Simulation summary

| Crystal | Symmetry | Functional | Crystallographic density D_x [g cm⁻³] | Energy relative to competing phases [meV/atom] |
|---|---|---|---|---|
| Ni5Ti3O12 | R3 | r2SCAN+U | 5.29 | 32 |